tetragonal TiO2 (space group P42/nmc); PET-MAD-S 1.6+D3(BJ) (machine-learned potential); lowest ω_opt(Γ) (< 0 if imaginary) -63.77 cm⁻¹